First-principles data

r2SCAN+rVV10 predicts that CrTeSe4 [#12] (calculated at 300 K) has a median speed of heat-carrying phonons along the lowest-κ direction of 0.86 km s⁻¹ and a τ_median of heat carriers along the axis of smallest κ of 41 ps.
r2SCAN+rVV10 predicts that molybdenum sulfide selenide [#187] (calculated at 300 K) has a v_median of heat carriers along the axis of largest κ of 2.9 km s⁻¹ and a median lifetime of the phonons responsible for heat conduction along the easiest heat-flow direction of 34 ps.
r2SCAN+rVV10 gives CdPtCl6 [P-31c] (at 300 K) a v_median of heat carriers along the axis of largest κ of 1.2 km s⁻¹ and a median lifetime of the phonons responsible for heat conduction along the easiest heat-flow direction of 14 ps.
DFT-r2SCAN predicts that Ga5As3S3 [#25] (calculated at 300 K) has a v_median of heat carriers along the axis of largest κ of 2.0 km s⁻¹ and a median lifetime of the phonons responsible for heat conduction along the easiest heat-flow direction of 42 ps.
r2SCAN+rVV10 predicts that ZrSe2S [#11] (calculated at 600 K) has a v_median of heat carriers along the axis of largest κ of 2.1 km s⁻¹ and a median lifetime of the phonons responsible for heat conduction along the easiest heat-flow direction of 9.0 ps.
DFT-r2SCAN predicts that Gd2S3-type scandia (calculated at 300 K) has a median speed of heat-carrying phonons along the lowest-κ direction of 2.4 km s⁻¹ and a τ_median of heat carriers along the axis of smallest κ of 1.2 ps.
r2SCAN+rVV10 gives thorium tritelluride [#11] (calculated at 300 K) a median speed of heat-carrying phonons along the lowest-κ direction of 0.92 km s⁻¹ and a τ_median of heat carriers along the axis of smallest κ of 59 ps.
r2SCAN+rVV10 predicts that MgZrSe3 [P21/m] (at 300 K) has a v_median of heat carriers along the axis of largest κ of 1.6 km s⁻¹ and a median lifetime of the phonons responsible for heat conduction along the easiest heat-flow direction of 6.0 ps.
DFT-r2SCAN gives Na2Cu2TeO6 [#12] (calculated at 300 K) a v_median of heat carriers along the axis of largest κ of 3.1 km s⁻¹ and a median lifetime of the phonons responsible for heat conduction along the easiest heat-flow direction of 7.6 ps.
r2SCAN+rVV10 predicts that RbSc5Te8 [C2/m] (at 600 K) has a v_median of heat carriers along the axis of largest κ of 1.2 km s⁻¹ and a median lifetime of the phonons responsible for heat conduction along the easiest heat-flow direction of 2.3 ps.
DFT-r2SCAN predicts that LiBa2ReN4 [#11] (calculated at 300 K) has a v_median of heat carriers along the axis of largest κ of 1.8 km s⁻¹ and a median lifetime of the phonons responsible for heat conduction along the easiest heat-flow direction of 11 ps.
DFT-r2SCAN gives KMoO2(AsO4) [#62] (calculated at 300 K) a v_median of heat carriers along the axis of largest κ of 1.7 km s⁻¹ and a median lifetime of the phonons responsible for heat conduction along the easiest heat-flow direction of 1.4 ps.
r2SCAN+U predicts that Cu2CoO3 [Pmmn] (at 300 K) has a v_median of heat carriers along the axis of largest κ of 2.7 km s⁻¹ and a median lifetime of the phonons responsible for heat conduction along the easiest heat-flow direction of 6.6 ps.
r2SCAN+rVV10 gives m-tantalum trisulfide (calculated at 600 K) a v_median of heat carriers along the axis of largest κ of 2.0 km s⁻¹ and a median lifetime of the phonons responsible for heat conduction along the easiest heat-flow direction of 5.9 ps.
r2SCAN+rVV10 predicts that RbFeS2 [C2/c] (at 300 K) has a v_median of heat carriers along the axis of largest κ of 2.1 km s⁻¹ and a median lifetime of the phonons responsible for heat conduction along the easiest heat-flow direction of 2.2 ps.
DFT-r2SCAN predicts that BaTaSbO6 [P-31c] (at 600 K) has a v_median of heat carriers along the axis of largest κ of 2.1 km s⁻¹ and a median lifetime of the phonons responsible for heat conduction along the easiest heat-flow direction of 4.3 ps.